First-principles data

zinc blende CdTe, Na-vacancy pair (Na_Cd–V_Te), charge -1, atom: Cd with 1 Cd at 2.87 Å, 3 Te at 2.95 to 3.15 Å and 1 Na at 3.53 Å, 2.1 Å from the defect | r²SCAN ΔSCF (remark: such values missed their lab check, which had only other elements) | Cd 3d core-electron binding energy shift (ΔCEBE) relative to the pristine lattice -0.38 eV | Cd 3d BE shift due to initial-state effects, relative to the perfect lattice -0.31 eV | final-state term of the Cd 3d CLS (referenced to the defect-free bulk) -0.07 eV